amorphous Al₂₅Hf₁₂.₅O₆₂.₅, point defect I(O), averaged over sites, EF = E_VBM, μ referenced to solid I2 and molecular O₂ | r2SCAN meta-GGA (remark: the same calculation in HSE06 failed its lab check; a learned potential made the glass) | formation energy of the +1 charge state: 4.18 eV | formation energy of the 0 charge state: 8.19 eV | formation energy of the -1 charge state: 12.26 eV
amorphous Si₄₀N₄₀O₂₀, point defect Cl(N), averaged over sites, EF = E_VBM, relative to Cl₂ and N₂ molecules | HSE06 hybrid DFT (remark: this method failed its lab check in oxides; a learned potential made the glass; a lower structure may be missing) | formation energy of the +2 charge state: -0.33 eV | formation energy of the 0 charge state: 3.56 eV | formation energy of the -1 charge state: 7.20 eV
amorphous Hf₁₈.₁₈Si₁₈.₁₈N₁₈.₁₈O₄₅.₄₅, point defect Ge(Si), avg. over sites, EF = 0 at the VBM, Δμ_Ge = Δμ_Si = 0 relative to the elements | r2SCAN meta-GGA (remark: the same calculation in HSE06 failed its lab check in oxides; a learned potential made the glass) | formation energy of the +1 charge state: 3.10 eV | formation energy of the 0 charge state: 3.15 eV | formation energy of the -1 charge state: 6.14 eV | formation energy of the -2 charge state: 8.09 eV
amorphous Hf₁₆.₆₇Si₁₆.₆₇O₆₆.₆₇, point defect S(Hf), mean over sites, Fermi level at the valence band's top, against orthorhombic S8 and hcp Hf | r2SCAN meta-GGA (remark: the same calculation in HSE06 failed its lab check; a learned potential made the glass) | formation energy of the +2 charge state: 6.06 eV | formation energy of the +1 charge state: 8.35 eV | formation energy of the 0 charge state: 8.71 eV | formation energy of the -1 charge state: 11.90 eV
hydrogenated amorphous silicon, with 10% H, Al on Si's site, mean over sites, Fermi level at the valence band's top, against fcc Al and Si | r2SCAN meta-GGA (remark: the same calculation in HSE06 failed its lab check in oxides; a learned potential made the glass) | formation energy of the 0 charge state: 0.69 eV | formation energy of the -1 charge state: 1.00 eV
amorphous Ga2O3, interstitial O, mean over sites, Fermi level at the valence band's top, against O2 molecules | r2SCAN meta-GGA (remark: the same calculation in HSE06 failed its lab check; a learned potential made the glass) | formation energy of the +1 charge state: 0.22 eV | formation energy of the 0 charge state: 0.88 eV | formation energy of the -1 charge state: 2.37 eV | formation energy of the -2 charge state: 3.51 eV
amorphous Zr₁₆.₆₇Si₁₆.₆₇O₆₆.₆₇, point defect La(Zr), mean over sites, Fermi level at the valence band's top, against double hcp La and ω-Zr | r2SCAN meta-GGA (remark: the same calculation in HSE06 failed its lab check; a learned potential made the glass) | formation energy of the 0 charge state: 2.32 eV | formation energy of the -1 charge state: 3.07 eV
amorphous Al₂₅Si₁₂.₅O₆₂.₅, point defect Y(Al), site average, EF = 0 at the VBM, chemical potentials from bulk hcp Y and fcc Al | r2SCAN meta-GGA (remark: the same calculation in HSE06 failed its lab check; a learned potential made the glass) | formation energy of the +1 charge state: -1.33 eV | formation energy of the 0 charge state: -1.49 eV | formation energy of the -1 charge state: 3.23 eV